Calculations on triclinic Cd2 Mg4 Se1 Te5 (P1, #1) with DFT (LDA) yield a direction-averaged hole mass m_h (harmonic mean) of 0.336 m_0 and an enthalpy of mixing ΔH_mix from the Cc end members Mg2CdTe3 and Mg2CdSe3 of 10.41 meV/atom.

Calculations on tetragonal Sn1 Zr2 (I4/mcm, #140) with DFT-HSE06 yield a bulk elastic modulus of 113 GPa.